## monoclinic (P21/c) ZrO2 with Co on 3.12% of the cation sites and compensating vacancies on 1.56% of the O sites, stress-free, one quasi-random Zr31CoO63 cell
r2SCAN+rVV10 results
mean Born effective charge of Co: 2.25 e
mean Born effective charge of Zr: 5.28 e
mean Born effective charge of O: -2.64 e

## tetragonal (P42/nmc) ZrO2 with Co on 6.25% of the cation sites and compensating vacancies on 3.12% of the O sites, stress-free, one quasi-random Zr30Co2O62 cell
r2SCAN+rVV10 results
mean Born effective charge of Co: 2.32 e
mean Born effective charge of Zr: 5.38 e
mean Born effective charge of O: -2.68 e